First-principles data

When TiIrCoCu (F4̄3m, cubic) is calculated with GGA-PBEsol (remark: doubtful), the spin polarisation near the Fermi level is -43.59 %.

We ran HSEsol on UNiGa5 (P4/mmm) (remark: not the ground state) and found that its spin polarisation near the Fermi level is -12.79 % and its maximum atom-resolved spin moment is 1.852 Bohr magnetons.